{"formula": "HfZrNbN3", "sg": "#187", "xc": "HSE12s", "density of states within about 0.4 eV of the Fermi energy [states/eV per atom]": 0.169}
{"formula": "La8Ru3Pt2", "sg": "P-1", "xc": "optB88-vdW", "density of states within about 0.4 eV of the Fermi energy [states/eV per atom]": 0.686}